Simulation summary

[r2SCAN+rVV10] Si(100)-(2×1), with one OH and one H on each dimer, and every OH on the same side of the row, etch step (*Si)2(*SiH)Si(OH) + HF(g) → (*Si)2SiF(OH) + *SiH2 (HF breaking the Si-Si dimer bond), 1.18 nm² cell: bond length of the newly formed Si–F bond in the product state = 1.61 angstrom, bond length of the newly formed Si–H bond in the product state = 1.48 angstrom
[r2SCAN+rVV10] trimethylsilylated amorphous SiO2 (2.1 OSi(CH3)3 nm⁻², 2.1 OH nm⁻²), etch step (*O)3Si(OH) + HF(g) → (*O)2SiF(OH) + *OH (HF breaking the Si-O back bond), at the Si atom initially coordinated to four O atoms at 1.60, 1.61, 1.62 and 1.65 Å, breaking the 1.60 Å bond, 1.45 nm² supercell (remark: one patch of a glass that a learned potential made; one site of one small amorphous model): d(Si–F) of the new bond in the product = 1.59 angstrom, d(O–H) of the new bond in the product = 0.96 angstrom